Sn$_3$In$_5$Ni$_3$Sb (Amm2, #38) by DFT-PBEsol => E$_f$ -0.11 eV atom⁻¹
Ni$_3$Co$_2$Fe$_5$ (P4/mmm, #123) by MACE-MPA-0 (machine-learned potential) => E$_f$ 0.00 eV atom⁻¹
Fe$_5$Y (P6/mmm, #191) by MACE-MPA-0 (machine-learned potential) => E$_f$ -0.04 eV atom⁻¹
SnZrBa$_2$O$_6$ (Fm-3m, #225) by AM05 (remark: doubtful: it includes the strain energy of another functional's geometry) => E$_f$ -2.73 eV atom⁻¹
TaHfO$_4$ (Cmmm, #65) by DFT-PBE => E$_f$ -3.01 eV atom⁻¹
lanthanum niobate (Cmmm, #65) by DFT-PBEsol => E$_f$ -2.95 eV atom⁻¹
Co$_2$NiMn (P4mm, #99) by PET-OMat-S (machine-learned potential) => E$_f$ 0.01 eV atom⁻¹
Fe4C2AsCl (P-6m2) by DFT-PBEsol => E$_f$ 0.05 eV atom⁻¹